Simulation summary

formula & case & functional & nearest-neighbour distance d$_{NN}$ of Pd (neighbour: O), charge -4 [Å] & Pd displacement from the ideal lattice site, charge state -4 [Å] \\
\hline
α-quartz germanium oxide & point defect $\mathrm{Pd_{Ge}}$ & DFT (r2SCAN) & 2.03 & 1.17 \\